When a (100) slab of orthorhombic MgHf2In3 (Cmmm, orthorhombic) (4.2 Å thin film) is calculated with DFT-r2SCAN, the surface energy per unit area is 1.49 J/m².
We ran HISS on the (001) surface of TiPd4Ni3Ge4 (P-42m) (6.4 Å film) (remark: doubtful: it includes the strain energy of another functional's geometry) and found that its surface energy per unit area is 0.92 J/m².
When MgCd2O3 (Cmc21) is calculated with SevenNet-l3i5+D3(BJ) (machine-learned potential), the mean atomic volume is 14.9 A^3/atom.
We ran PET-OMat-S (machine-learned potential) on a lead-on-indium substitution in rhombohedral Zn2In3AlO8 (R-3m, rhombohedral) (1 out of 6) and found that its substitution energy E_sub is 2.62 eV.
When triclinic ZrWTa2C4 (P-1, triclinic) is calculated with r2SCAN+rVV10, the average DOS within approximately ±0.4 eV of the Fermi level is 0.344 states/eV per atom.
We ran AM05 on rhombohedral TiVO3 (R3c, rhombohedral) (remark: not the ground state) and found that its net magnetization is 0.47 μB/atom.
When a molybdenum-on-iridium substitution in B2 IrAl (Pm-3m, cubic) (x_Mo = 6.25%) is calculated with DFT-r2SCAN, the length of lattice vector a is 2.998 Å, the average distance from the dopant site to its 8 nearest neighbors is 2.572 Å and the relative change in volume per atom is 0.550 %.
When a sheet of Ti2SbTe2 (R-3m) (1 layer) is calculated with rVV10, the vacuum work function is 4.87 eV.